Mo2WTa2(010) surface [Fmmm, no. 69], 9.1-Å-thick slab / PET-OMAD-S (machine-learned potential) / E_surf 2.90 J/m2